DFT results

Crystal; Space group; Case; Functional; Remark; Result
MgCr4S8; R-3m, #166; -; mBEEF; -; "density of states N(E) averaged over approximately EF ± 0.4 eV 0.400 states/eV per atom; spin polarisation in the vicinity of the Fermi level 77.60 %; largest on-site spin moment 3.005 μ_B"
Mg12InSn3; P4/mmm; neutral Sn-on-Mg antisite (site 3 of 5), 32-atom cell, from the pure elements; rMS-RPBEl; doubtful: it includes the strain energy of another functional's geometry; E_f 0.11 eV
(100)-oriented Fe2PdNi surface; I4/mmm, #139; t_film = 9.0 Å; PBEsol; -; "avg. NN distance rNN 2.513 Å; height difference between the highest and lowest nuclei in the film 7.363 Å; minimum interatomic distance 2.480 Å"
MgTl2SiTe4; I-42m, #121; -; PET-OMat-S (machine-learned potential); -; "polycrystalline shear modulus in the Voigt-Reuss-Hill approximation 8.98 GPa; Hill-averaged Young's modulus 23.41 GPa; elastic modulus C11 28.85 GPa; elastic modulus C12 13.51 GPa; elastic modulus C13 12.51 GPa; elastic modulus C33 47.50 GPa"